With PBEsol, we obtain for Ga2NAs (P3m1) (+1% biaxial strain parallel to (10-10)) a density of states within about 0.2 eV of the Fermi level of 0.146 states/eV per atom, an energy relative to the unstrained cell of 1.963 meV/atom and a mean in-plane stress, positive in tension of 1.845 GPa.
With PET-OMAD-S (machine-learned potential), we obtain for KAg4In6 intermetallic (P-6m2) an elastic constant C44 of 21.50 GPa, a Poisson's ratio (Hill average) of 0.332, a longitudinal speed of sound in a polycrystal of 3.209 km/s, a transverse speed of sound in a polycrystal of 1.609 km/s and an elastic Debye temperature of 188.6 K.
With PBEsol, we obtain for AgZn (P4/mmm) (started as Cmmm) (remark: doubtful) a mean Fermi velocity of 14.11 10⁵ m/s.
With PBE+U, we obtain for AgFe2F7 (C2/c) a formation energy of -2.39 eV/atom.